First-principles data

Formula	Symmetry	Method	Result
ScPtF7	P21/c	r2SCAN meta-GGA	effective hole mass 19° away from the [101] direction 5.0 m_e; mh* along b 9.1 m_e; effective hole mass 2° away from the [10−1] direction 12 m_e
Ta4Y10O25	Pm	r2SCAN meta-GGA	effective mass of electrons along the crystallographic b axis 0.65 m_e; electron mass parallel to the a-axis 1.9 m_e; conduction-band effective mass normal to the (001) plane 39 m_e
Ba2MgAu7	P-4m2	r2SCAN meta-GGA	absorption cross section per unit volume of a small sphere in water from 400 to 700 nm 30 μm²/μm³; absorption cross section per unit volume of a small sphere in water from 700 to 1350 nm 5.9 μm²/μm³
RbSnPS4	P21/m	r2SCAN meta-GGA	electronic band gap at the r2SCAN level without SOC 2.04 eV